Calculated properties

compound, system, method, remark, result
gaseous Ga(dmae), name: (2-dimethylaminoethoxo)gallium, ωB97X-D3(BJ), -, Ga Hirshfeld charge 0.14 e; Hirshfeld charge on the 2-dimethylaminoethoxo ligand -0.14 e
gaseous GaMe2(OtBu)⁺, "doublet, cation of: (tert-butoxo)dimethylgallium", ωB97X-D3(BJ), -, Ga Hirshfeld charge 0.64 e; Hirshfeld group charge of each methyl ligand -0.02 e; q_Hirshfeld(OtBu) 0.41 e; Hirshfeld Nα − Nβ for the Ga atom 0.01; Hirshfeld fragment spin population per methyl ligand 0.02; Hirshfeld-integrated spin density ρs on the tert-butoxide group 0.95
gaseous GaH2I⁻, "doublet, anion of: dihydridoiodogallium", ωB97X-D3(BJ), -, Ga Hirshfeld charge -0.13 e; Hirshfeld net atomic charge on each hydrogen -0.20 e; I Hirshfeld charge -0.46 e; Hirshfeld Nα − Nβ for the Ga atom 0.76; Hirshfeld Nα − Nβ for each H atom 0.07; Hirshfeld Nα − Nβ for the I atom 0.10
gaseous GaCl2(Me-amd)⁻, "doublet, rearranged, anion of: dichloro(N,N'-dimethylacetamidinato)gallium", ωB97X-D3(BJ), -, Ga Hirshfeld charge 0.25 e; Hirshfeld net atomic charge on each chlorine -0.38 e; Hirshfeld Nα − Nβ for the Ga atom 0.65; Hirshfeld Nα − Nβ for each Cl atom 0.10
gaseous Ga(OEt)3⁻, "doublet, anion of: triethoxogallium", ωB97X-D3(BJ), -, Ga Hirshfeld charge 0.29 e; Hirshfeld charge on each ethoxo ligand -0.43 e; Hirshfeld Nα − Nβ for the Ga atom 0.69; Hirshfeld spin population on each ethoxo ligand 0.1
gaseous GaCl3(SMe2)⁺, "doublet, in loosely held pieces, cation of: trichloro(dimethyl sulfide)gallium", ωB97X-D3(BJ), -, Ga Hirshfeld charge 0.56 e; lowest Hirshfeld (stockholder) charge at any one chlorine centre -0.14 e; highest Hirshfeld charge on any Cl atom -0.10 e; Hirshfeld Nα − Nβ for the Ga atom 0.01; least positive Hirshfeld spin population of any chlorine atom 0.00; maximum Hirshfeld spin population on a single Cl atom 0.12
gaseous GaH2(NMe3), name: dihydrido(trimethylamine)gallium, ωB97X-D3(BJ), -, Ga Hirshfeld charge 0.05 e; Hirshfeld net atomic charge of each hydrogen atom bonded only to the central gallium atom -0.16 e; Hirshfeld charge on the trimethylamine ligand 0.27 e; Hirshfeld Nα − Nβ for the Ga atom 0.76; unpaired spin population on each terminal H of the central Ga from Hirshfeld analysis 0.07; Hirshfeld spin population on the trimethylamine ligand 0.1
gaseous GaMe3(C2H4), name: (ethylene)trimethylgallium, ωB97X-D3(BJ), -, Ga Hirshfeld charge 0.43 e; Hirshfeld group charge of each methyl ligand -0.20 e; sum of Hirshfeld atomic charges over the ethylene ligand 0.16 e
gaseous GaMeBr2⁻, "doublet, anion of: dibromo(methyl)gallium", ωB97X-D3(BJ), -, Ga Hirshfeld charge 0.09 e; Hirshfeld partial charge on the methyl (Me) ligand -0.28 e; Hirshfeld net atomic charge on each bromine -0.41 e; Hirshfeld Nα − Nβ for the Ga atom 0.68; Hirshfeld spin population of the methyl group 0.14; Hirshfeld Nα − Nβ for each Br atom 0.09
gaseous Ga(NMe2)2⁻, "singlet, anion of: bis(dimethylamido)gallium", ωB97X-D3(BJ), -, Ga Hirshfeld charge -0.08 e; Hirshfeld charge on each NMe2 ligand -0.46 e
gaseous GaFBr⁻, "singlet, anion of: bromofluorogallium", ωB97X-D3(BJ), -, Ga Hirshfeld charge -0.05 e; F Hirshfeld charge -0.44 e; Br Hirshfeld charge -0.52 e
gaseous GaH3(thf), name: trihydrido(tetrahydrofuran)gallium, ωB97X-D3(BJ), -, Ga Hirshfeld charge 0.22 e; Hirshfeld net atomic charge of each hydrogen atom bonded only to the central gallium atom -0.16 e; Hirshfeld charge on the tetrahydrofuran ligand 0.25 e
gaseous GaCl(OEt), name: chloro(ethoxo)gallium, ωB97X-D3(BJ), -, Ga Hirshfeld charge 0.44 e; Cl Hirshfeld charge -0.23 e; Hirshfeld charge of the OEt ligand -0.21 e; Hirshfeld Nα − Nβ for the Ga atom 0.68; Hirshfeld Nα − Nβ for the Cl atom 0.14; OEt Hirshfeld spin population 0.17
gaseous Ga(OMe)2⁻, "singlet, anion of: dimethoxogallium", ωB97X-D3(BJ), -, Ga Hirshfeld charge -0.04 e; lowest charge on any coordinated methoxy group from Hirshfeld population analysis -0.49 e; maximum Hirshfeld charge among the OMe ligands -0.48 e
gaseous GaH(AsH3)⁺, "doublet, cation of: (arsine)hydridogallium", ωB97X-D3(BJ), -, Ga Hirshfeld charge 0.54 e; Hirshfeld partial charge on the terminal hydrogen bound to the central gallium -0.04 e; Hirshfeld charge on the arsine ligand 0.50 e; Hirshfeld Nα − Nβ for the Ga atom 0.71; Hirshfeld atomic spin population of the lone hydrogen atom on the central gallium 0.15; Hirshfeld spin population on the arsine ligand 0.14
gaseous Ga(OAc)3⁺, "doublet, rearranged, cation of: tris(acetato)gallium", ωB97X-D3(BJ), -, Ga Hirshfeld charge 0.68 e; Hirshfeld Nα − Nβ for the Ga atom 0.00
gaseous Ga(O2CH)2⁻, "singlet, rearranged, anion of: bis(formato)gallium", ωB97X-D3(BJ), -, Ga Hirshfeld charge 0.12 e
gaseous GaBr3⁺, "doublet, cation of: gallium tribromide", ωB97X-D3(BJ), -, Ga Hirshfeld charge 0.57 e; lowest Hirshfeld (stockholder) charge at any one bromine centre 0.06 e; highest Hirshfeld charge on any Br atom 0.19 e; Hirshfeld Nα − Nβ for the Ga atom 0.01; least positive Hirshfeld spin population of any bromine atom 0.00; maximum Hirshfeld spin population on a single Br atom 0.50
gaseous GaMe2(dmp), name: (3-dimethylaminopropyl)dimethylgallium, ωB97X-D3(BJ), -, Ga Hirshfeld charge 0.39 e; Hirshfeld group charge of each methyl ligand -0.22 e; Hirshfeld charge on the 3-dimethylaminopropyl ligand 0.05 e
gaseous GaMe3⁻, "doublet, anion of: trimethylgallium (TMGa)", ωB97X-D3(BJ), the ion is at best metastable, Ga Hirshfeld charge 0.03 e; Hirshfeld group charge of each methyl ligand -0.34 e; Hirshfeld Nα − Nβ for the Ga atom 0.73; Hirshfeld fragment spin population per methyl ligand 0.09
gaseous GaF3(OMe2)⁻, "doublet, in loosely held pieces, anion of: (dimethyl ether)trifluorogallium", ωB97X-D3(BJ), -, Ga Hirshfeld charge 0.26 e; Hirshfeld net atomic charge on each fluorine -0.39 e; Hirshfeld Nα − Nβ for the Ga atom 0.79; Hirshfeld Nα − Nβ for each F atom 0.07
gaseous GaMe2(nPr), name: dimethyl(propyl)gallium, ωB97X-D3(BJ), -, Ga Hirshfeld charge 0.50 e; Hirshfeld group charge of each methyl ligand -0.17 e; Hirshfeld charge on the propyl ligand -0.15 e
gaseous GaFCl⁻, "singlet, anion of: chlorofluorogallium", ωB97X-D3(BJ), -, Ga Hirshfeld charge -0.06 e; F Hirshfeld charge -0.44 e; Cl Hirshfeld charge -0.50 e
gaseous GaMe2(OtBu), name: (tert-butoxo)dimethylgallium, ωB97X-D3(BJ), -, Ga Hirshfeld charge 0.55 e; Hirshfeld group charge of each methyl ligand -0.14 e; q_Hirshfeld(OtBu) -0.26 e
gaseous GaMe3(NCMe)⁺, "doublet, cation of: (acetonitrile)trimethylgallium", ωB97X-D3(BJ), -, Ga Hirshfeld charge 0.55 e; lowest sum of Hirshfeld atomic charges over one CH3 ligand -0.06 e; most positive methyl ligand charge (Hirshfeld) 0.22 e; Hirshfeld charge on the acetonitrile ligand 0.35 e; Hirshfeld Nα − Nβ for the Ga atom 0.13; lowest methyl ligand spin population (Hirshfeld) 0.05
gaseous GaOCl⁺, "doublet, cation of: chlorooxogallium", ωB97X-D3(BJ), -, Ga Hirshfeld charge 1.01 e; O Hirshfeld charge -0.08 e; Cl Hirshfeld charge 0.07 e; Hirshfeld Nα − Nβ for the Ga atom 0.05; Hirshfeld Nα − Nβ for the O atom 0.95; Hirshfeld Nα − Nβ for the Cl atom 0.00
gaseous GaMe3(OMe2)⁺, "doublet, cation of: (dimethyl ether)trimethylgallium", ωB97X-D3(BJ), -, Ga Hirshfeld charge 0.54 e; lowest sum of Hirshfeld atomic charges over one CH3 ligand -0.06 e; most positive methyl ligand charge (Hirshfeld) 0.21 e; Hirshfeld charge on the dimethyl ether ligand 0.36 e; Hirshfeld Nα − Nβ for the Ga atom 0.12; lowest methyl ligand spin population (Hirshfeld) 0.05
gaseous GaBr3(NHMe2)⁺, "doublet, cation of: tribromo(dimethylamine)gallium", ωB97X-D3(BJ), -, Ga Hirshfeld charge 0.42 e; lowest Hirshfeld (stockholder) charge at any one bromine centre -0.07 e; highest Hirshfeld charge on any Br atom 0.09 e; Hirshfeld charge on the dimethylamine ligand 0.49 e; Hirshfeld Nα − Nβ for the Ga atom 0.01; least positive Hirshfeld spin population of any bromine atom 0.00
gaseous GaMeI2, name: diiodo(methyl)gallium, ωB97X-D3(BJ), -, Ga Hirshfeld charge 0.40 e; Hirshfeld partial charge on the methyl (Me) ligand -0.10 e; Hirshfeld net atomic charge on each iodine -0.15 e
gaseous GaMe3(PMe3), name: trimethyl(trimethylphosphine)gallium, ωB97X-D3(BJ), -, Ga Hirshfeld charge 0.32 e; Hirshfeld group charge of each methyl ligand -0.22 e; Hirshfeld charge on the trimethylphosphine ligand 0.35 e
gaseous GaMe(NEt2), name: (diethylamido)(methyl)gallium, ωB97X-D3(BJ), -, Ga Hirshfeld charge 0.31 e; Hirshfeld partial charge on the methyl (Me) ligand -0.14 e; sum of Hirshfeld atomic charges over the diethylamido ligand -0.17 e; Hirshfeld Nα − Nβ for the Ga atom 0.72; Hirshfeld spin population of the methyl group 0.16; Hirshfeld spin population of the diethylamido group 0.12
gaseous GaMe2(SiH3)⁻, "doublet, anion of: dimethyl(silyl)gallium", ωB97X-D3(BJ), -, Ga Hirshfeld charge 0.02 e; Hirshfeld group charge of each methyl ligand -0.32 e; Hirshfeld charge of the silyl group -0.38 e; Hirshfeld Nα − Nβ for the Ga atom 0.68; Hirshfeld fragment spin population per methyl ligand 0.08; spin population on the SiH3 fragment from Hirshfeld analysis 0.16